Simulation summary

When an O atom (bonded to 1 In, 1 Ga and 1 Zn; to 2 In, 1 Ga and 1 Zn without the defect; 3.06 Å from the defect) at an O vacancy holding two H (charge 0; as two H on metals; the missing O was bonded to 2 In and 1 Ga; nearest metals Ga at 1.8 Å, In at 2.3 Å, Zn at 2.8 Å, In at 2.9 Å and Zn at 3.5 Å) in amorphous InGaZnO4 cooled from the melt at 270 K/ps is calculated with DFT (r2SCAN) (remark: such values missed their lab check; a learned potential made the glass; includes a lasting rearrangement of the glass), the ¹⁷O quadrupolar coupling constant C_Q is 3.12 MHz and the asymmetry parameter of the nuclear quadrupole interaction is 0.78.